Within PBEsol, CdHg2SeTe2(100) [Cmc21, orthorhombic] (t_film = 6.7 Å) is found to have a surface energy of 0.2 J/m². Within LDA, Ni3Au2CuSn6(10-10) [P-3m1, trigonal] (t_film = 3.5 Å) (remark: doubtful: it includes the strain energy of another functional's geometry) is found to have a surface energy of 1.2 J/m². Within PET-OMat-S (machine-learned potential), Ni3Ge4(001) [C2/m, monoclinic] (t_film = 4.7 Å) is found to have a surface energy of 1.0 J/m². Within PBEsol, GaTaO4(010) [Pna21, orthorhombic] (t_film = 4.6 Å) is found to have a surface energy of 1.6 J/m². Within PBEsol, PtNi2Ga(100) [I-4m2, tetragonal] (t_film = 5.6 Å) is found to have a surface energy of 2.1 J/m². The (100) surface of GaAs [P42/mnm] (6.9 Å film) was studied in PBEsol+D3(BJ) (remark: doubtful: it includes the strain energy of another functional's geometry), where its surface energy equals 0.7 J/m². In experiments on GaAs (zinc-blende, F-43m), the surface energy is 0.86 J/m² ((110) face). The (100) surface of HfRhSi [Pnma] (12.9 Å film) was studied in r2SCAN+SOC, where its surface energy equals 2.7 J/m². Within r2SCAN+D3(BJ)-ATM, WRuGe2(110) [Fm-3m, cubic] (t_film = 8.6 Å) is found to have a surface energy of 1.4 J/m². MgPdGa(10-10) [P-62m, hexagonal] (t_film = 21.3 Å) was studied in LDA (remark: doubtful: it includes the strain energy of another functional's geometry), where its surface energy equals 1.3 J/m². The (010) surface of Hf5Zr2N2 [C2/m] (8.8 Å film) was studied in r2SCAN, where its surface energy equals 1.7 J/m². AgCu4Al2(100) [I4/mmm, tetragonal] (t_film = 7.5 Å) was studied in HISS (remark: doubtful: it includes the strain energy of another functional's geometry), where its surface energy equals 1.5 J/m². Within HSE06, tetragonal double perovskite Cs2AgAuCl6(100) (t_film = 7.2 Å) is found to have a surface energy of 0.1 J/m².